First-principles data

r2SCAN predicts that K$_3$HCl$_2$ [P$\bar{3}$m1] has a total (electronic + ionic) dielectric constant of 5.7.
PBEsol gives RbK2TeH [P4/mmm] a total (electronic + ionic) dielectric constant of 12.1.
PBEsol gives In$_3$GaTeSe$_3$ [Pm] (remark: doubtful: it relaxed to a cell whose proportions differ from the given one's by over 8%) a total (electronic + ionic) dielectric constant of 29.2.
r2SCAN predicts that Bi$_4$O$_7$ [P$\bar{1}$] ((001) biaxial strain, ε = -2%) has a total (electronic + ionic) dielectric constant of 34.3.
r2SCAN gives MgCu$_2$HfTe$_4$ [I$\bar{4}$2m] ((001) biaxial strain, ε = -1%) (remark: doubtful) a total (electronic + ionic) dielectric constant of 10.8.
r2SCAN predicts that scheelite yttrium orthoniobate ((001) biaxial strain, ε = +0.8%) has a total (electronic + ionic) dielectric constant of 18.4.
PBEsol gives AuSiAs [R3m] (+3% [11$\bar{2}$0] uniaxial strain, lateral dimensions fixed) (remark: doubtful) a total (electronic + ionic) dielectric constant of 13.8.
PBEsol gives antiperovskite Mg$_3$NSb (at a pressure of 5 GPa) (remark: doubtful) a total (electronic + ionic) dielectric constant of 29.4.